Simulation summary

We ran r2SCAN+rVV10 on hexagonal 4H-SiC(11-20), initially bare, with O adsorbed at 29.8 per nm² (lateral cell area of 1.07 nm²) (remark: a rebuilt layer, which a real surface needn't reach) and found that its ⟨q_Bader⟩ before modification, lifted surface Si bonded to 4 added O is 2.74 e and its mean Bader charge of lifted surface Si bonded to 4 O from the added atoms, after modification is 3.35 e.
When randomly distributed Hf_Al substitutional defects in aluminium (#225) (12.0 for every 100 atomic sites of the perfect crystal) is calculated with r2SCAN on PBEsol geometries, the electronic density of states at the Fermi energy, N(E_F) is 0.43 states/(eV atom).